Relaxed structures from a DFT study of interstitial C near the interface of SiO2 on the polar faces of 4H-SiC (model 3)

They can include metastable forms and reference structures, such as a clean host or a free molecule. Learned potentials proposed many of the starting structures, and made any amorphous part.

A periodic cell (C92H8O62Si119, charge +3, net moment 1 μB), relaxed in r2SCAN:
281
Lattice="11.0972 0 0 -0.4268 11.089 0 -0.2774 0.1456 26.3739" pbc="T T T"
Si 10.315 1.34 0.217
C 10.273 3.174 0.352
C -0.116 11.029 0.521
C 4.155 4.495 0.576
C 3.316 7.476 0.556
C 5.026 1.519 0.688
C 2.025 2.178 0.693
C 7.148 3.754 0.662
C 1.21 5.257 0.695
C 6.34 6.713 0.735
C 5.536 9.63 0.67
C 9.325 5.973 0.757
C 0.368 8.166 0.752
C 8.529 9.019 0.833
C 2.546 10.374 0.817
C 7.954 0.816 0.905
Si 3.743 2.771 1.221
Si 0.801 3.538 1.239
Si 8.881 4.229 1.24
Si 2.91 5.748 1.24
Si 5.865 4.991 1.288
Si -0.074 6.456 1.337
Si 8.05 7.204 1.326
Si 5.026 7.921 1.289
Si 2.072 8.636 1.344
Si 4.252 10.874 1.307
Si 6.638 2.09 1.386
Si 10.276 9.446 1.353
Si 1.736 0.522 1.542
Si 7.134 10.11 1.455
C 9.207 1.112 1.622
C 9.564 1.239 3.037
C 3.707 2.757 3.142
C 0.725 3.483 3.131
C 8.864 4.197 3.149
C 6.662 2.031 3.234
C 5.855 4.974 3.176
C 2.883 5.718 3.151
C -0.095 6.452 3.216
C 8.018 7.207 3.208
C 5.002 7.924 3.183
C 2.039 8.656 3.229
C 10.176 9.443 3.235
C 4.168 10.88 3.202
C 1.606 0.523 3.327
C 7.121 10.126 3.282
Si 0.282 1.77 3.777
Si 8.352 2.524 3.842
Si 5.394 3.273 3.839
Si 2.44 3.991 3.793
Si 10.559 4.724 3.816
Si 7.577 5.46 3.806
Si 4.574 6.203 3.823
Si 1.611 6.933 3.849
Si 6.269 0.289 3.882
Si 3.33 1.045 3.867
Si 9.728 7.687 3.852
Si 6.701 8.387 3.865
Si 3.737 9.153 3.855
Si 0.768 9.875 3.913
Si 8.825 10.583 3.874
C 3.31 1.036 5.746
C 0.283 1.767 5.686
C 8.419 2.502 5.714
C 5.42 3.253 5.721
C 2.44 3.986 5.696
C 10.561 4.727 5.71
C 7.574 5.459 5.704
C 4.577 6.203 5.715
C 1.605 6.941 5.738
C 9.714 7.689 5.74
C 6.71 8.406 5.744
C 3.732 9.161 5.744
C 8.855 10.637 5.741
C 6.285 0.285 5.752
C 0.754 9.89 5.783
Si 0.737 3.495 6.341
Si 8.859 4.237 6.341
Si 5.858 4.978 6.344
Si 1.588 0.543 6.368
Si 9.699 1.275 6.359
Si 6.701 2.015 6.354
Si 3.718 2.765 6.36
Si 2.875 5.707 6.359
Si -0.101 6.453 6.366
Si 8.005 7.184 6.358
Si 5 7.919 6.372
Si 2.033 8.657 6.396
Si 10.142 9.402 6.397
Si 7.137 10.132 6.372
Si 4.15 10.882 6.381
C 9.707 1.269 8.232
C 6.712 2.011 8.226
C 3.72 2.763 8.237
C 0.748 3.495 8.237
C 8.864 4.237 8.219
C 5.857 4.978 8.226
C 2.873 5.711 8.248
C 8.009 7.189 8.239
C 1.588 0.547 8.266
C -0.099 6.462 8.256
C 5 7.922 8.255
C 2.025 8.665 8.283
C 10.136 9.409 8.284
C 7.149 10.128 8.251
C 4.149 10.882 8.256
Si 7.151 3.745 8.832
Si 8.001 0.771 8.857
Si 4.992 1.526 8.868
Si 2.028 2.271 8.905
Si 10.139 2.991 8.861
Si 4.146 4.478 8.881
Si 1.173 5.223 8.896
Si 9.296 5.967 8.874
Si 6.303 6.702 8.867
Si 3.296 7.425 8.918
Si 0.323 8.182 8.937
Si 8.438 8.902 8.917
Si 5.434 9.645 8.884
Si 2.444 10.393 8.908
Si 10.554 11.135 8.919
C 7.994 0.761 10.727
C 4.984 1.529 10.749
C 10.139 2.983 10.742
C 7.154 3.748 10.693
C 6.311 6.709 10.742
C 2.034 2.282 10.813
C 4.137 4.484 10.772
C 1.167 5.232 10.797
C 9.311 5.976 10.759
C 3.288 7.426 10.825
C 8.447 8.897 10.829
C 5.433 9.642 10.766
C 2.444 10.402 10.802
C 10.547 11.146 10.829
C 0.327 8.203 10.856
Si 6.71 2.018 11.287
Si 8.868 4.244 11.314
Si 5.863 4.983 11.311
Si 1.593 0.557 11.442
Si 9.654 1.288 11.431
Si 0.727 3.513 11.414
Si 8.012 7.154 11.444
Si 5.01 7.913 11.398
Si 7.141 10.133 11.397
Si 4.16 10.889 11.399
Si 3.748 2.778 11.47
Si 2.86 5.698 11.479
Si -0.095 6.474 11.468
Si 2.038 8.694 11.496
Si 10.139 9.433 11.522
C 6.713 1.992 13.095
C 8.906 4.248 13.133
C 5.855 4.981 13.123
C 1.601 0.587 13.32
C 0.703 3.515 13.289
C 5.023 7.873 13.267
C 7.136 10.104 13.269
C 4.19 10.88 13.279
C 9.608 1.293 13.351
C 3.789 2.779 13.442
C 2.861 5.67 13.433
C -0.063 6.484 13.385
C 8.028 7.103 13.366
C 2.078 8.72 13.425
C 10.153 9.458 13.479
Si 6.319 0.334 13.8
Si 3.353 1.025 13.927
Si 0.232 1.797 13.856
Si 8.27 2.659 13.877
Si 5.64 3.3 13.902
Si 10.507 4.762 13.906
Si 7.527 5.263 13.899
Si 4.626 6.134 13.881
Si 6.731 8.348 13.862
Si 9.711 7.684 14.032
Si 3.849 9.16 13.979
Si 8.77 10.659 14.02
Si 2.38 3.914 14.054
Si 1.651 6.999 14.05
Si 0.804 9.994 14.082
C 7.155 3.732 15.119
O 6.472 0.576 15.41
O 3.425 0.849 15.543
O 0.081 1.871 15.463
O 10.195 4.824 15.527
O 4.859 5.921 15.484
H 9.699 7.651 15.512
O 6.697 8.243 15.482
O 4.226 9.146 15.601
O 8.459 10.676 15.648
O 2.043 3.632 15.676
O 1.795 7.202 15.677
O 1.023 10.243 15.718
H 7.158 3.726 16.205
Si 1.009 2.644 16.538
Si 5.542 8.739 16.513
Si 7.119 11.101 16.491
Si 2.409 0.166 16.607
Si 10.51 4.886 17.119
Si 4.713 6.027 17.089
Si 1.877 6.752 17.239
O 1.703 1.44 17.343
O 6.29 9.947 17.292
O 7.945 1.163 17.535
O 0.005 3.434 17.526
O 3.175 5.841 17.488
O 0.582 5.891 17.487
O 5.196 7.523 17.515
O 5.531 4.854 17.815
O 2.754 10.533 17.811
O 9.326 5.49 18.047
O 1.861 7.848 18.427
Si 7.622 1.65 19.023
O 7.056 3.162 19.042
Si 5.753 4.106 19.231
Si 9.637 6.308 19.442
O 10.521 7.681 19.395
Si 2.603 10.544 19.426
O 4.491 3.191 19.67
Si 0.922 8.239 19.704
O 6.553 0.669 19.765
O 1.173 9.848 19.823
O 8.991 1.605 19.905
O 3.851 9.639 19.946
O 8.193 6.733 20.005
O 3.082 0.952 20.055
O 6.022 5.234 20.359
O 10.431 5.246 20.399
O 5.897 7.901 20.521
Si 3.849 2.186 20.773
Si 6.794 6.586 20.782
Si 4.781 8.94 21.063
O 1.343 7.656 21.174
Si 6.263 0.598 21.367
Si 8.967 1.828 21.495
O 5.009 1.547 21.719
O 2.893 3.033 21.761
O 9.226 3.37 21.846
Si 10.328 4.559 21.849
O 5.563 10.158 21.833
O 3.819 8.095 22.046
O 7.575 1.238 22.105
O 2.724 5.684 22.088
O 10.122 1.012 22.29
Si 2.454 7.271 22.279
O 7.154 6.443 22.368
O 0.641 4.078 22.465
Si 2.25 4.232 22.613
O 9.711 5.634 22.874
Si 8.289 6.085 23.437
O 8.698 9.918 23.379
Si 9.618 11.215 23.594
O 2.039 7.592 23.864
O 0.045 11 24.053
O 2.7 4.18 24.201
O 8.73 7.41 24.266
Si 8.068 8.837 24.419
O 7.741 5.028 24.529
O 6.475 8.645 24.477
O 5.291 4.043 24.593
O 7.318 2.464 24.705
O 4.131 6.377 24.729
O 4.026 9.088 24.658
O 6.07 11.131 24.76
O 9.294 0.952 24.972
Si 3.22 7.709 25.009
Si 3.937 4.794 25.064
Si 6.785 3.911 25.175
Si 5.422 9.668 25.189
Si 1.178 0.28 25.444
Si 7.602 1.045 25.35
O 1.509 1.914 25.636
H 10.111 3.802 25.745
O 2.086 10.494 25.713
O 8.467 9.539 25.815
H 4.767 1.663 25.964
H 0.888 5.426 25.97
H 9.08 6.157 26.042
H 6.067 6.853 26.013
H 0.086 8.31 26.026

A periodic cell (C92H8O62Si119, charge +4), relaxed in r2SCAN:
281
Lattice="11.0972 0 0 -0.4268 11.089 0 -0.2774 0.1456 26.3739" pbc="T T T"
Si 10.315 1.335 0.207
C 10.273 3.171 0.351
C -0.113 11.028 0.519
C 4.157 4.494 0.574
C 3.319 7.475 0.554
C 5.027 1.519 0.685
C 2.026 2.177 0.689
C 7.149 3.753 0.659
C 1.212 5.256 0.691
C 6.342 6.712 0.733
C 0.37 8.165 0.748
C 5.537 9.631 0.666
C 9.326 5.972 0.754
C 8.53 9.019 0.83
C 2.548 10.373 0.816
C 7.954 0.817 0.901
Si 3.743 2.771 1.213
Si 0.802 3.537 1.232
Si 8.881 4.228 1.233
Si 2.912 5.747 1.233
Si 5.865 4.99 1.281
Si -0.072 6.455 1.33
Si 8.052 7.203 1.319
Si 5.027 7.921 1.282
Si 2.074 8.635 1.338
Si 10.278 9.446 1.345
Si 4.254 10.873 1.301
Si 6.639 2.091 1.379
Si 7.135 10.11 1.449
Si 1.737 0.521 1.537
C 9.207 1.111 1.615
C 9.565 1.239 3.034
C 3.708 2.757 3.14
C 0.726 3.483 3.129
C 8.865 4.198 3.147
C 2.884 5.717 3.149
C 6.663 2.031 3.232
C 5.857 4.975 3.174
C -0.094 6.452 3.213
C 8.019 7.207 3.205
C 5.003 7.924 3.181
C 2.041 8.656 3.227
C 10.177 9.442 3.232
C 4.169 10.88 3.2
C 1.607 0.523 3.326
C 7.122 10.127 3.28
Si 0.282 1.769 3.77
Si 8.353 2.525 3.835
Si 5.395 3.273 3.832
Si 2.441 3.991 3.786
Si 10.56 4.724 3.809
Si 7.578 5.461 3.799
Si 4.575 6.203 3.816
Si 1.612 6.933 3.842
Si 9.729 7.688 3.845
Si 3.738 9.153 3.848
Si 6.27 0.29 3.875
Si 3.331 1.045 3.86
Si 6.702 8.388 3.858
Si 0.769 9.875 3.907
Si 8.827 10.585 3.866
C 6.286 0.284 5.75
C 3.311 1.035 5.744
C 0.284 1.767 5.684
C 8.42 2.501 5.712
C 5.421 3.252 5.719
C 2.441 3.985 5.694
C 10.563 4.727 5.708
C 7.575 5.459 5.702
C 4.578 6.203 5.713
C 1.606 6.94 5.737
C 9.716 7.688 5.738
C 6.712 8.405 5.742
C 3.733 9.16 5.742
C 8.857 10.636 5.739
C 0.756 9.889 5.781
Si 6.703 2.014 6.347
Si 0.738 3.494 6.335
Si 8.861 4.236 6.334
Si 5.86 4.976 6.338
Si 1.59 0.542 6.362
Si 9.7 1.274 6.352
Si 3.72 2.763 6.354
Si 2.877 5.705 6.353
Si -0.098 6.451 6.36
Si 8.007 7.183 6.352
Si 5.003 7.918 6.367
Si 2.035 8.655 6.391
Si 10.143 9.401 6.391
Si 7.14 10.13 6.366
Si 4.152 10.88 6.375
C 9.707 1.269 8.232
C 6.712 2.012 8.225
C 3.72 2.763 8.236
C 0.748 3.495 8.236
C 8.865 4.238 8.218
C 5.857 4.979 8.225
C 2.873 5.711 8.246
C 8.009 7.19 8.239
C 7.15 10.128 8.25
C 1.588 0.548 8.265
C -0.098 6.462 8.255
C 5 7.921 8.253
C 2.025 8.665 8.282
C 10.137 9.409 8.284
C 4.15 10.883 8.255
Si 7.153 3.743 8.829
Si 8.003 0.768 8.855
Si 4.994 1.523 8.866
Si 2.03 2.269 8.904
Si 10.142 2.989 8.86
Si 4.148 4.476 8.88
Si 1.175 5.221 8.895
Si 9.299 5.966 8.874
Si 6.306 6.7 8.866
Si 3.299 7.423 8.916
Si 0.325 8.181 8.936
Si 8.44 8.9 8.916
Si 5.436 9.643 8.883
Si 2.446 10.39 8.906
Si 10.556 11.133 8.918
C 7.993 0.761 10.727
C 4.982 1.53 10.749
C 10.138 2.984 10.742
C 7.153 3.75 10.691
C 6.31 6.711 10.742
C 2.032 2.283 10.813
C 4.135 4.485 10.772
C 1.165 5.234 10.797
C 9.311 5.978 10.76
C 3.286 7.426 10.825
C 8.447 8.898 10.83
C 5.431 9.643 10.766
C 2.442 10.403 10.802
C 10.546 11.147 10.829
C 0.326 8.204 10.857
Si 6.706 2.023 11.29
Si 8.863 4.248 11.317
Si 5.859 4.987 11.314
Si 1.59 0.561 11.447
Si 9.649 1.291 11.436
Si 0.723 3.517 11.419
Si 8.009 7.158 11.449
Si 5.005 7.916 11.402
Si 7.137 10.136 11.401
Si 4.156 10.892 11.402
Si 3.745 2.781 11.475
Si 2.857 5.701 11.485
Si -0.098 6.477 11.475
Si 2.035 8.698 11.501
Si 10.135 9.436 11.528
C 6.713 1.992 13.096
C 8.906 4.246 13.134
C 5.856 4.981 13.125
C 1.601 0.588 13.323
C 0.702 3.515 13.29
C 5.023 7.871 13.269
C 7.136 10.101 13.271
C 4.191 10.88 13.28
C 9.607 1.291 13.352
C 3.79 2.779 13.443
C 2.86 5.669 13.434
C -0.062 6.484 13.39
C 8.029 7.1 13.37
C 2.079 8.722 13.425
C 10.153 9.459 13.481
Si 6.317 0.336 13.81
Si 3.35 1.026 13.937
Si 0.228 1.8 13.866
Si 8.263 2.665 13.889
Si 5.637 3.303 13.912
Si 10.503 4.764 13.919
Si 7.524 5.265 13.91
Si 4.624 6.135 13.893
Si 6.727 8.349 13.873
Si 9.709 7.686 14.044
Si 3.848 9.163 13.988
Si 8.765 10.66 14.031
Si 2.376 3.917 14.065
Si 1.651 7.004 14.062
Si 0.803 9.998 14.093
C 7.149 3.736 15.126
O 6.476 0.581 15.413
O 3.424 0.847 15.548
O 0.075 1.875 15.469
O 10.177 4.818 15.531
O 4.861 5.916 15.488
H 9.695 7.655 15.523
O 6.693 8.24 15.488
O 4.229 9.15 15.602
O 2.04 3.629 15.678
O 1.806 7.214 15.68
O 1.023 10.247 15.722
O 8.455 10.674 15.653
H 7.151 3.731 16.212
Si 1.004 2.646 16.549
Si 5.539 8.738 16.525
Si 7.117 11.104 16.505
Si 2.411 0.166 16.62
Si 10.5 4.889 17.127
Si 4.709 6.021 17.1
Si 1.877 6.755 17.245
O 1.702 1.441 17.346
O 6.287 9.947 17.295
O 7.946 1.169 17.538
O 0.001 3.439 17.53
O 3.168 5.833 17.481
O 0.574 5.898 17.461
O 5.186 7.521 17.518
O 5.531 4.85 17.818
O 2.757 10.53 17.816
O 9.32 5.495 18.052
O 1.862 7.845 18.433
Si 7.623 1.653 19.031
O 7.058 3.165 19.041
Si 5.753 4.104 19.24
O 10.522 7.68 19.393
Si 2.604 10.542 19.435
Si 9.634 6.31 19.452
O 4.492 3.188 19.671
Si 0.92 8.24 19.71
O 6.555 0.669 19.767
O 1.171 9.848 19.821
O 8.995 1.608 19.906
O 3.852 9.635 19.948
O 8.191 6.733 20.014
O 3.083 0.952 20.056
O 6.019 5.235 20.362
O 10.433 5.244 20.398
O 5.896 7.901 20.521
Si 3.851 2.184 20.779
Si 6.791 6.587 20.789
Si 4.781 8.938 21.069
O 1.34 7.656 21.177
Si 6.265 0.596 21.371
Si 8.969 1.829 21.497
O 5.012 1.546 21.722
O 2.894 3.031 21.765
O 9.223 3.371 21.848
O 5.563 10.157 21.837
Si 10.328 4.558 21.85
O 3.819 8.092 22.049
O 7.58 1.234 22.107
O 2.723 5.681 22.087
O 10.128 1.014 22.289
Si 2.453 7.268 22.279
O 7.148 6.444 22.375
O 0.639 4.075 22.466
Si 2.248 4.23 22.613
O 9.711 5.637 22.871
Si 8.291 6.087 23.438
O 8.699 9.918 23.377
Si 9.623 11.211 23.587
O 2.038 7.588 23.866
O 0.048 10.995 24.05
O 2.698 4.18 24.202
O 8.732 7.409 24.27
Si 8.069 8.836 24.415
O 7.744 5.029 24.532
O 6.477 8.644 24.475
O 5.292 4.04 24.591
O 7.323 2.465 24.702
O 4.137 6.377 24.73
O 4.025 9.088 24.657
O 6.069 11.131 24.756
O 9.298 0.95 24.971
Si 3.222 7.707 25.004
Si 3.938 4.794 25.058
Si 6.786 3.911 25.168
Si 5.423 9.668 25.181
Si 7.604 1.043 25.341
Si 1.181 0.278 25.439
O 1.508 1.913 25.635
H 10.107 3.796 25.743
O 2.09 10.495 25.713
O 8.466 9.541 25.814
H 4.768 1.662 25.961
H 0.89 5.424 25.966
H 9.08 6.157 26.039
H 6.069 6.852 26.01
H 0.089 8.309 26.023

A periodic cell (C92H8O62Si119, charge -1, net moment 1 μB), relaxed in r2SCAN:
281
Lattice="11.0972 0 0 -0.4268 11.089 0 -0.2774 0.1456 26.3739" pbc="T T T"
C 8.038 0.783 0.626
C 4.133 4.48 0.589
C 3.301 7.462 0.568
C 5.54 9.634 0.647
C -0.32 11.067 0.634
C 5.044 1.515 0.684
C 1.974 2.152 0.725
C 10.13 2.993 0.705
C 7.138 3.76 0.656
C 1.168 5.184 0.726
C 6.332 6.701 0.739
C 9.313 5.951 0.775
C 0.372 8.121 0.761
C 8.54 8.977 0.796
C 2.459 10.381 0.806
Si 9.835 1.186 1.127
Si 3.719 2.733 1.224
Si 6.749 2.03 1.297
Si 0.73 3.459 1.318
Si 8.845 4.232 1.317
Si 5.856 4.978 1.293
Si 2.874 5.718 1.251
Si 8.05 7.201 1.325
Si 5.036 7.934 1.282
Si 7.204 10.184 1.347
Si 4.223 10.871 1.272
Si -0.084 6.417 1.36
Si 2.058 8.633 1.354
Si 10.278 9.4 1.369
Si 1.649 0.504 1.586
C 10.063 0.921 2.929
C 3.693 2.759 3.148
C 6.649 2.07 3.182
C 0.725 3.453 3.207
C 8.801 4.338 3.2
C 5.844 4.998 3.183
C 2.884 5.714 3.161
C -0.08 6.398 3.241
C 8.021 7.256 3.208
C 5.029 7.945 3.178
C 2.077 8.636 3.24
C 10.252 9.302 3.246
C 7.204 10.19 3.214
C 4.23 10.881 3.185
C 1.717 0.486 3.379
Si 6.346 0.329 3.848
Si 5.371 3.281 3.81
Si 2.429 3.986 3.813
Si 7.55 5.553 3.828
Si 4.576 6.226 3.818
Si 6.737 8.466 3.83
Si 3.769 9.17 3.844
Si 8.967 10.525 3.822
Si 3.395 1.026 3.87
Si 0.388 1.721 3.897
Si 10.544 4.689 3.861
Si 1.617 6.923 3.856
Si 9.757 7.637 3.865
Si 0.811 9.852 3.923
C 9.462 1.646 3.999
Si 8.167 2.788 3.991
C 6.322 0.327 5.743
C 5.392 3.287 5.715
C 2.447 4.014 5.719
C 7.554 5.537 5.73
C 4.577 6.237 5.718
C 6.72 8.458 5.726
C 3.749 9.184 5.744
C 8.894 10.597 5.716
C 3.357 1.046 5.761
C 0.416 1.775 5.779
C 10.551 4.723 5.758
C 1.61 6.95 5.752
C 9.729 7.683 5.758
C 0.779 9.895 5.803
C 8.271 2.678 5.87
Si 9.68 1.355 6.049
Si 5.851 5.008 6.342
Si 7.183 10.173 6.349
Si 1.64 0.546 6.407
Si 6.656 2.068 6.407
Si 3.716 2.785 6.362
Si 0.755 3.5 6.375
Si 8.824 4.317 6.412
Si 2.883 5.726 6.363
Si -0.097 6.454 6.38
Si 8.005 7.238 6.361
Si 5.02 7.952 6.359
Si 2.05 8.67 6.396
Si 10.159 9.412 6.399
Si 4.192 10.904 6.374
C 9.706 1.303 8.163
C 5.857 5.001 8.234
C 7.163 10.159 8.243
C 1.614 0.553 8.299
C 6.685 2.032 8.273
C 3.722 2.781 8.251
C 0.756 3.521 8.267
C 8.865 4.293 8.277
C 2.881 5.732 8.26
C -0.089 6.485 8.277
C 8.014 7.226 8.251
C 5.013 7.946 8.253
C 2.041 8.679 8.291
C 10.152 9.428 8.292
C 4.164 10.899 8.262
Si 8.028 0.809 8.824
Si 10.132 2.995 8.838
Si 7.148 3.77 8.842
Si 10.965 0.093 8.877
Si 4.986 1.543 8.886
Si 2.03 2.288 8.909
Si 4.147 4.497 8.882
Si 1.175 5.243 8.904
Si 9.301 6.006 8.894
Si 6.309 6.728 8.863
Si 3.309 7.446 8.913
Si 0.332 8.209 8.935
Si 8.446 8.938 8.907
Si 5.453 9.673 8.873
Si 2.458 10.406 8.913
C 8.001 0.785 10.718
C 10.142 3.004 10.739
C 7.154 3.77 10.707
C 6.316 6.727 10.747
C 10.977 0.08 10.819
C 4.981 1.544 10.768
C 2.038 2.299 10.824
C 4.142 4.499 10.782
C 1.172 5.253 10.811
C 9.317 6.005 10.778
C 3.299 7.443 10.83
C 8.453 8.921 10.828
C 5.443 9.663 10.765
C 2.454 10.412 10.812
C 0.336 8.222 10.862
Si 6.718 2.031 11.275
Si 8.879 4.259 11.302
Si 5.87 4.998 11.308
Si 1.597 0.568 11.424
Si 9.663 1.306 11.407
Si 0.73 3.525 11.401
Si 8.022 7.178 11.435
Si 5.022 7.933 11.386
Si 7.155 10.157 11.375
Si 4.167 10.899 11.39
Si 3.751 2.79 11.466
Si 2.868 5.712 11.47
Si -0.087 6.494 11.462
Si 2.048 8.707 11.488
Si 10.148 9.456 11.497
C 6.713 2.011 13.091
C 8.904 4.27 13.13
C 5.853 5.003 13.127
C 1.602 0.601 13.316
C 9.61 1.314 13.345
C 0.705 3.532 13.29
C 5.026 7.898 13.266
C 7.137 10.127 13.258
C 4.187 10.895 13.277
C 2.863 5.691 13.438
C -0.063 6.503 13.386
C 8.024 7.128 13.367
C 2.078 8.734 13.432
C 3.787 2.796 13.452
C 10.152 9.477 13.473
Si 6.32 0.348 13.767
Si 0.235 1.808 13.834
Si 6.738 8.371 13.842
Si 3.355 1.038 13.912
Si 8.283 2.668 13.853
Si 5.645 3.314 13.889
Si 10.512 4.774 13.881
Si 7.535 5.281 13.88
Si 4.63 6.155 13.863
Si 2.384 3.929 14.04
Si 1.648 7.009 14.036
Si 9.714 7.702 14.013
Si 3.851 9.175 13.964
Si 8.776 10.678 13.99
Si 0.801 10.007 14.061
C 7.164 3.742 15.108
O 6.436 0.564 15.388
O 3.416 0.859 15.54
O 0.091 1.872 15.451
O 10.215 4.842 15.518
O 4.851 5.958 15.479
H 9.702 7.672 15.497
O 6.7 8.272 15.472
O 4.217 9.155 15.603
O 8.454 10.692 15.63
O 2.043 3.651 15.68
O 1.77 7.201 15.68
O 1.006 10.254 15.713
H 7.173 3.734 16.194
Si 7.104 11.114 16.445
Si 1.009 2.655 16.518
Si 5.543 8.761 16.494
Si 2.393 0.177 16.588
Si 10.514 4.888 17.1
Si 4.713 6.059 17.074
Si 1.866 6.756 17.23
O 1.7 1.454 17.34
O 6.295 9.965 17.283
O 7.904 1.214 17.456
O -0.005 3.431 17.514
O 0.594 5.87 17.517
O 3.181 5.874 17.499
O 5.208 7.547 17.512
O 5.521 4.876 17.802
O 2.721 10.536 17.804
O 9.322 5.499 18.02
O 1.834 7.856 18.418
Si 7.606 1.67 18.954
O 7.049 3.186 19.012
Si 5.734 4.108 19.204
Si 9.635 6.269 19.441
O 10.515 7.649 19.427
Si 2.59 10.531 19.416
O 4.478 3.174 19.621
O 6.53 0.686 19.68
Si 0.919 8.218 19.719
O 9.002 1.598 19.77
O 1.167 9.83 19.837
O 3.844 9.615 19.904
O 8.186 6.676 20.008
O 3.079 0.936 20.055
O 5.989 5.218 20.35
O 10.43 5.168 20.345
O 5.893 7.874 20.491
Si 3.858 2.179 20.754
Si 6.781 6.558 20.786
Si 4.786 8.931 21.026
O 1.366 7.619 21.167
Si 6.287 0.599 21.295
Si 9.065 1.677 21.379
O 5.037 1.546 21.67
O 2.925 3.044 21.742
O 5.587 10.156 21.74
O 9.424 3.177 21.814
Si 10.362 4.485 21.81
O 10.143 0.648 21.981
O 7.616 1.225 21.973
O 3.826 8.115 22.025
O 2.801 5.688 22.075
Si 2.481 7.265 22.292
O 0.7 4.135 22.434
O 7.115 6.405 22.365
Si 2.302 4.246 22.619
O 9.641 5.553 22.76
O 8.783 9.622 23.234
Si 8.26 5.999 23.425
Si 9.54 11.046 23.428
O 2.036 7.584 23.851
O -0.068 11.01 24.053
O 2.712 4.178 24.196
O 8.696 7.274 24.296
O 9.051 0.814 24.439
Si 8.088 8.738 24.403
O 7.756 4.917 24.479
O 6.481 8.616 24.483
O 7.177 2.432 24.624
O 5.281 4.097 24.59
O 5.97 11.097 24.619
O 4.096 6.381 24.731
O 3.998 9.08 24.655
Si 3.196 7.713 25.042
Si 3.928 4.802 25.102
Si 7.601 0.985 25.156
Si 6.764 3.864 25.182
Si 5.412 9.665 25.168
Si 0.912 0.336 25.51
O 1.416 1.924 25.67
O 1.843 10.504 25.733
O 8.556 9.44 25.768
H 4.762 1.641 25.959
H 9.871 3.232 25.982
H 0.836 5.329 26.001
H 6.073 6.843 26.018
H 0.108 8.258 26.037
H 9.079 6.12 26.061
